DFT results

Zr2Ru3PdSi3 (Amm2) by r2SCAN+D3(BJ) → V/N 15.0 Å3/atom
Hf4NbMoC5N (P1) by HSE06 → V/N 11.6 Å3/atom